When AlSc₂Rb₃Sb₃H₃ [R3] is calculated with DFT-PBEsol, the V/N is 29 A^3/atom.
When SiGe₄C [P3m1] is calculated with DFT-r2SCAN, the V/N is 19 A^3/atom.
When NiNb₂ [Fmmm] is calculated with DFT-r2SCAN, the V/N is 15 A^3/atom.
When CaO₃ [Aea2] is calculated with BEEF-vdW, the V/N is 13 A^3/atom.